Calculated properties

GeMgO6Te (P312), (0001) slab
functional: r²SCAN
surface energy σ: 0.91 J m-2

CSnZr3 (Cmcm), (021) slab
functional: r²SCAN
surface energy σ: 1.89 J m-2

GaO9V3 (C2/c), (100) slab
functional: r²SCAN
surface energy σ: 0.65 J m-2

Ga4Sb2SnTe (I-42m), (103) slab
functional: r²SCAN
surface energy σ: 0.59 J m-2

AlAsSZn (R3m), (01-18) slab
functional: r2SCAN+rVV10
surface energy σ: 0.84 J m-2

KS6Ta3 (P-62m), (0001) slab
functional: r²SCAN
surface energy σ: 0.26 J m-2

Ag3SbTe3 (R-3), (01-12) slab
functional: r2SCAN+rVV10
remark: perhaps lowered by a distortion
surface energy σ: 0.37 J m-2

CaCu2O4 (I4_1/a), (001) slab
functional: r2SCAN+U
surface energy σ: 1.43 J m-2

O6RuY2 (P2_1/c), (10-2) slab
functional: r²SCAN
surface energy σ: 0.66 J m-2

Y3Rh4Hg (R-3m), (10-11) surface
functional: r²SCAN
surface energy σ: 1.52 J m-2

TaNb12In3 (Fm-3), (210) surface
functional: r²SCAN
surface energy σ: 2.21 J m-2

Fe4Si7Zr4 (I4/mmm), (210) slab
functional: r²SCAN
surface energy σ: 2.41 J m-2

BiCsHg3 (I4mm), (112) slab
functional: r2SCAN+rVV10
surface energy σ: 0.33 J m-2

AgPm2 (P4/mmm), (110) slab
functional: r²SCAN
surface energy σ: 0.89 J m-2

CdCu2GeS3Te (Cm), (001) slab
functional: r²SCAN
surface energy σ: 0.32 J m-2

Cs2O4Te (Pnma), (013) slab
functional: r2SCAN+rVV10
surface energy σ: 0.32 J m-2